Computed values

* CoCp(CO)2 adsorbed on bare NiSi(010), in the setting Pnma, whose b is the shortest axis, coverage 0.89 per nm², intact: r2SCAN+rVV10 (remark: partly dissociated, with a bond stretched by over 18%; the thin slab distorts; the surface is metastable, as it has a lower form) slab deformation energy 0.67 eV, molecular deformation energy on adsorption 7.32 eV, interaction energy between the deformed adsorbate and the deformed surface -11.48 eV
* Ti5Si3 (P63/mcm, hexagonal), Nb_{Ti} center, the lowest of the inequivalent sites: r2SCAN meta-GGA Nb site moment, m(Nb) 0 μB, relaxation volume 0.8 Å³, shortest niobium-silicon distance 2.59 Å, shortest niobium-titanium distance 3.12 Å